CoPt₂Al₄(0001) surface [No. 166], 13.5 Å film | PBEsol+DMFT | largest screened d-shell local moment in the paramagnetic phase 0.074 Bohr magnetons | largest unscreened (instantaneous) d-shell local moment 1.353 Bohr magnetons | mass enhancement m*/m 1.143